Computed values

Task: estimate the B2GP-PLYP-D3(BJ)//ωB97X-D3(BJ) result for the gas-phase ion-pair formation e⁻ + SnHI2 → SnHI⁺ + I⁻ + e⁻ (remark: not checked against measurements).
Answer: 0 K thermochemical threshold energy 7.12 eV

Task: estimate the r²SCAN-D4//ωB97X-D3(BJ) result for dissociative ionization of gas-phase NClBr by electron impact to give NBr⁺ + Cl + 2e⁻ (remark: not checked against measurements).
Answer: 0 K thermochemical threshold energy 12.74 eV

Q: What does r²SCAN-D4//ωB97X-D3(BJ) give for dissociative electron ionisation of an isolated Mo(CO)(PF3) molecule into Mo(CO)⁺, neutral PF3 and 2 outgoing electrons (remark: not checked against measurements; a ground state's spin is unsure)?
A: The 0 K thermochemical threshold energy is 8.27 eV.

Q: What does ωB97M-V//ωB97X-D3(BJ) give for the gas-phase electron-impact dissociative ionization SiFBr2 + e⁻ → Br⁺ + SiFBr + 2e⁻ (remark: not checked against measurements)?
A: The 0 K thermochemical threshold energy is 13.58 eV.

Task: estimate the r²SCAN-D4//ωB97X-D3(BJ) result for the gas-phase dissociative ionization e⁻ + CoCp(C2H4)2 → Co(C2H4)2⁺ + Cp + 2 e⁻ (remark: not checked against measurements).
Answer: 0 K thermochemical threshold energy 9.26 eV

Q: What does r²SCAN-D4//ωB97X-D3(BJ) give for the gas-phase ion-pair formation e⁻ + IrCp(C4H6) → IrCp⁻ + 1,3-C4H6⁺ + e⁻ (ligand: butadiene) (remark: not checked against measurements)?
A: The 0 K thermochemical threshold energy is 12.12 eV.

Task: estimate the r²SCAN-D4//ωB97X-D3(BJ) result for the gas-phase dissociative ionization e⁻ + V(NEtMe) → V + NEtMe⁺ (rearranged) + 2 e⁻ (remark: not checked against measurements; a ground state's spin is unsure).
Answer: 0 K thermochemical threshold energy 8.84 eV

Q: What does B2GP-PLYP-D3(BJ)//ωB97X-D3(BJ) give for ion-pair production in the gas phase (e + LaBr3 → LaBr2⁺ + Br⁻ + e) (remark: not checked against measurements)?
A: The 0 K thermochemical threshold energy is 7.34 eV.